First-principles data

In₂NAs [P3m1], +1.5% equibiaxial strain in (0001), other strain components zero | DFT-PBE | N(E) within ~0.4 eV of EF 0.151 states/eV per atom | energy difference ΔE with respect to the unstrained lattice 3.902 meV atom⁻¹ | average in-plane stress (σxx + σyy)/2 (tensile > 0) 2.039 GPa
Ni₈CoFe₃ [P2/m], +1.5% biaxial strain parallel to (010) | DFT-PBE | N(E) within ~0.4 eV of EF 0.745 states/eV per atom | spin polarization near EF -53.30 % | maximum atom-resolved spin moment 2.867 μB
NbPt₃S₄Se₄ [P3m1] | PBE+D3(BJ) | N(E) within ~0.4 eV of EF 0.595 states/eV per atom
Nb7Co6 [R-3m], +2% biaxial strain in the (0001) plane | DFT (LDA) | N(E) within ~0.4 eV of EF 1.072 states/eV per atom
TiHf₃Se₈ [Cmmm] | WC (remark: doubtful) | N(E) within ~0.4 eV of EF 0.497 states/eV per atom
Hg₃Pb₃STe₅ [Pmmm] | DFT (r2SCAN) (remark: doubtful) | N(E) within ~0.4 eV of EF 0.296 states/eV per atom
ScRe6Sn6 [P6/mmm] | DFT-PBEsol | N(E) within ~0.4 eV of EF 0.881 states/eV per atom
Pb₃Ba [R3̄m], uniaxial strain ∥ [0001]: +2% | PBE+D3(BJ) | N(E) within ~0.4 eV of EF 0.487 states/eV per atom | energy difference ΔE with respect to the unstrained lattice 2.387 meV atom⁻¹ | longitudinal stress in uniaxial tension (+) or compression (−) 1.034 GPa
geversite (platinum diantimonide) | r²SCAN+rVV10 | N(E) within ~0.4 eV of EF 0.138 states/eV per atom
Sb₂S [Cmce] | LAK | N(E) within ~0.4 eV of EF 0.440 states/eV per atom
NiCo₂Ru₂Si₁₀ [R3m] | DFT-PBEsol | N(E) within ~0.4 eV of EF 0.342 states/eV per atom
YGa₂B₃N₆ [P3m1] | DFT (LDA) (remark: doubtful) | N(E) within ~0.4 eV of EF 0.276 states/eV per atom